Simulation summary

With DFT-r2SCAN, we obtain for HfNiGa [P-62m] a DOS within ~0.2 eV of E<sub>F</sub> of 0.275 states/eV per atom.
With rev-vdW-DF2, we obtain for NbSn<sub>2</sub>S<sub>3</sub>Se<sub>3</sub> [R3, No. 146] a heat of formation of -0.59 eV/atom.
With DFT-r2SCAN, we obtain for Ag<sub>3</sub>InAl<sub>2</sub>Se<sub>6</sub> [I-4, No. 82] a volume of 25.7 Å³ per atom.
Calculations on BiNi2GaO6 [R3] with DFT-HSE06 yield a theoretical band gap E<sub>g</sub> of 1.10 eV.